According to r2SCAN + spin-orbit coupling, SrYCoO<sub>4</sub> (I4mm, tetragonal) has a SOC-induced valence-band spin splitting of 5 meV, a CB spin splitting of 0.00 meV and a SOC-induced spin-splitting parameter α (conduction band) of 0.06 eV Å.
At the r2SCAN + spin-orbit coupling level, MgNb<sub>2</sub>O<sub>4</sub> (Pbcm, orthorhombic) shows a SOC-induced valence-band spin splitting of 0.00 meV, a valence-band spin-splitting constant of 0.00 eV Å, a CB spin splitting of 0.00 meV and a SOC-induced spin-splitting parameter α (conduction band) of 0.00 eV Å.
At the r2SCAN + spin-orbit coupling level, Cd(NH3)2B6O10N2H6 (Fdd2) shows a SOC-induced valence-band spin splitting of 0.00 meV and a CB spin splitting of 0.00 meV.
According to r2SCAN + spin-orbit coupling, K3Rh2IrO6 (C2/m) has a SOC-induced valence-band spin splitting of 0.00 meV, a valence-band spin-splitting constant of 0.00 eV Å, a CB spin splitting of 0.00 meV and a SOC-induced spin-splitting parameter α (conduction band) of 0.00 eV Å.
According to r2SCAN + spin-orbit coupling, GaBF<sub>4</sub> (Pnma, orthorhombic) has a SOC-induced valence-band spin splitting of 0.00 meV, a valence-band spin-splitting constant of 0.00 eV Å, a CB spin splitting of 0.00 meV and a SOC-induced spin-splitting parameter α (conduction band) of 0.00 eV Å.
According to r2SCAN + spin-orbit coupling, Cs<sub>2</sub>NbO<sub>4</sub>H (Cmc2<sub>1</sub>, orthorhombic) has a SOC-induced valence-band spin splitting of 18 meV and a CB spin splitting of 0.00 meV.
At the r2SCAN + spin-orbit coupling level, Rb2NaBr3 (C2/c) shows a SOC-induced valence-band spin splitting of 0.00 meV, a valence-band spin-splitting constant of 0.00 eV Å, a CB spin splitting of 0.00 meV and a SOC-induced spin-splitting parameter α (conduction band) of 0.00 eV Å.
At the r2SCAN + spin-orbit coupling level, hydrogen iodide (HI) (C2/c, monoclinic) shows a SOC-induced valence-band spin splitting of 0.00 meV, a valence-band spin-splitting constant of 0.00 eV Å, a CB spin splitting of 0.00 meV and a SOC-induced spin-splitting parameter α (conduction band) of 0.00 eV Å.
According to r2SCAN + spin-orbit coupling, NaTl<sub>2</sub>PaS<sub>4</sub> (P2/m, monoclinic) has a SOC-induced valence-band spin splitting of 0.00 meV, a valence-band spin-splitting constant of 0.00 eV Å, a CB spin splitting of 0.00 meV and a SOC-induced spin-splitting parameter α (conduction band) of 0.00 eV Å.
According to r2SCAN + spin-orbit coupling, ordered Cs<sub>0.5</sub>Rb<sub>0.5</sub>Br (P4/mmm, tetragonal) has a SOC-induced valence-band spin splitting of 0.00 meV, a valence-band spin-splitting constant of 0.00 eV Å, a CB spin splitting of 0.00 meV and a SOC-induced spin-splitting parameter α (conduction band) of 0.00 eV Å.
At the r2SCAN + spin-orbit coupling level, K<sub>2</sub>Ge<sub>3</sub>As<sub>3</sub> (Pnnm, orthorhombic) shows a SOC-induced valence-band spin splitting of 0.00 meV, a valence-band spin-splitting constant of 0.00 eV Å, a CB spin splitting of 0.00 meV and a SOC-induced spin-splitting parameter α (conduction band) of 0.00 eV Å.
At the r2SCAN + spin-orbit coupling level, CsAuC<sub>2</sub> (P4/mmm, tetragonal) shows a SOC-induced valence-band spin splitting of 0.00 meV, a valence-band spin-splitting constant of 0.00 eV Å, a CB spin splitting of 0.00 meV and a SOC-induced spin-splitting parameter α (conduction band) of 0.00 eV Å.
At the r2SCAN + spin-orbit coupling level, Sr<sub>4</sub>BiI<sub>5</sub> (C2/m, monoclinic) shows a SOC-induced valence-band spin splitting of 0.00 meV, a valence-band spin-splitting constant of 0.00 eV Å, a CB spin splitting of 0.00 meV and a SOC-induced spin-splitting parameter α (conduction band) of 0.00 eV Å.
At the r2SCAN + spin-orbit coupling level, Ca2AgGaF8 (No. 65) shows a SOC-induced valence-band spin splitting of 0.00 meV, a valence-band spin-splitting constant of 0.00 eV Å, a CB spin splitting of 0.00 meV and a SOC-induced spin-splitting parameter α (conduction band) of 0.00 eV Å.
According to r2SCAN + spin-orbit coupling, KAg<sub>2</sub>SbS<sub>3</sub> (P-1, triclinic) has a SOC-induced valence-band spin splitting of 0.00 meV, a valence-band spin-splitting constant of 0.00 eV Å, a CB spin splitting of 0.00 meV and a SOC-induced spin-splitting parameter α (conduction band) of 0.00 eV Å.
According to r2SCAN + spin-orbit coupling, Ra<sub>2</sub>PI (R-3m, rhombohedral) has a SOC-induced valence-band spin splitting of 0.00 meV, a valence-band spin-splitting constant of 0.00 eV Å, a CB spin splitting of 0.00 meV and a SOC-induced spin-splitting parameter α (conduction band) of 0.00 eV Å.